S⁻ formation from gaseous MoSF by electron-induced ion-pair dissociation, leaving MoF⁺ / B2GP-PLYP-D3(BJ)//ωB97X-D3(BJ) (remark: not checked against measurements) / thermochemical threshold energy at 0 K 10.56 eV
gas-phase dissociative electron attachment e⁻ + InH2(NEtMe) → InH2 + NEtMe⁻ / r²SCAN-D4//ωB97X-D3(BJ) (remark: not checked against measurements) / thermochemical threshold energy at 0 K 1.93 eV
dissociative ionization of gaseous WH2F by electron impact to give rearranged WH2⁺, neutral F and 2 outgoing electrons / CCSD(T)//ωB97X-D3(BJ) (remark: not checked against measurements) / thermochemical threshold energy at 0 K 13.98 eV
gas-phase DEA channel HfF3(OH) + e⁻ → HfF3⁻ + OH / B2GP-PLYP-D3(BJ)//ωB97X-D3(BJ) (remark: not checked against measurements) / thermochemical threshold energy at 0 K 4.57 eV
gas-phase ion-pair formation e⁻ + MoCl(PMe3)2 → Mo(PMe3)2⁺ + Cl⁻ + e⁻ / r²SCAN-D4//ωB97X-D3(BJ) (remark: not checked against measurements) / thermochemical threshold energy at 0 K 5.36 eV
gas-phase DEA reaction Ti(O)H + e⁻ → TiO⁻ + H / CCSD(T)//ωB97X-D3(BJ) (remark: not checked against measurements; some of this molecule's thresholds have a large triples correction) / thermochemical threshold energy at 0 K 1.22 eV
gas-phase reaction e + ZrHF → ZrH + F⁺ + 2e / B2GP-PLYP-D3(BJ)//ωB97X-D3(BJ) (remark: not checked against measurements; a ground state's spin is unsure) / thermochemical threshold energy at 0 K 24.19 eV
H⁻ formation from gaseous CH2FCH2F by electron-induced ion-pair dissociation, leaving CH2FCHF⁺, parent molecule: 1,2-difluoroethane / r²SCAN-D4//ωB97X-D3(BJ) (remark: not checked against measurements) / thermochemical threshold energy at 0 K 11.83 eV
the gas-phase dissociative ionization e⁻ + RhH(CO) → Rh(CO)⁺ + H + 2 e⁻ / ωB97M-V//ωB97X-D3(BJ) (remark: not checked against measurements; unsure, as CCSD(T) disagrees) / thermochemical threshold energy at 0 K 10.32 eV
dissociative electron capture by gaseous NHCl to give NCl + H⁻ / r²SCAN-D4//ωB97X-D3(BJ) (remark: not checked against measurements) / thermochemical threshold energy at 0 K 2.50 eV
gas-phase dissociative electron attachment e⁻ + Sn(OtBu)3 → Sn(OtBu)2⁻ + OtBu / PBE0-D3(BJ)//ωB97X-D3(BJ) (remark: not checked against measurements) / thermochemical threshold energy at 0 K 0.67 eV
reaction HfF4(PH3)(g) + e⁻ → HfF3(PH3)⁻(g, weakly bound fragment complex) + F(g) / r²SCAN-D4//ωB97X-D3(BJ) (remark: not checked against measurements) / thermochemical threshold energy at 0 K 6.16 eV